Formula  Case  Functional  Remark  Log10 of the zero-point-corrected forward rate per second (at 125 °C)  Log10 of the zero-point-corrected forward rate per second (at 400 °C)
regular aluminum–oxygen bond near the interface of Al2SiO5 on GaN(0001)  1.1 Å into the amorphous Al2SiO5 from interface 2, the N face, (000-1), of GaN against Al2SiO5, total charge 0, reaction: Al-O + H2 → Al-H + H-O  HSE06 + transition-state theory with a kT/h prefactor  one path at one site in one model; the bonds that change differ from those named; not checked against measurements  -3.2  3.6
a Ge dangling bond (backed by three Ge) near the interface of GeO2 on Ge(001)  1.5 Å into the Ge from interface 2, total charge 0, reaction: Ge• + H2O → Ge-OH + H  r2SCAN+rVV10 + transition-state theory with a kT/h prefactor  one path at one site in one model; more than one step, with one saddle converged; not checked against measurements  -4.1  3.1